First-principles data

Calculations on the recoil ejection of Br from the surface of Br/Si(100) at a coverage of 5.1 nm⁻² (substrate initially bare with p(2×2) buckled dimers) (PKA: outermost Br with 1 Br–Si bond to the surface, E_PKA = 4.966 eV, direction: outward normal, cell: 1.18 nm², temperature: 0 K, one trajectory) with r²SCAN molecular dynamics yield a max. Br restoring force of 2.36 eV/Å, an upward displacement of the Br atom at maximum force of 0.71 Å, an emission angle with respect to the normal at the moment the bromine escapes the surface of 16 deg, a kinetic energy of the outgoing bromine atom transverse to the surface normal as it comes free of 0.05 eV, an instantaneous kinetic energy of the substrate atoms as the Br breaks clear of 0.44 eV and a largest slab-atom displacement at the moment the ejected Br comes clear of 0.65 Å.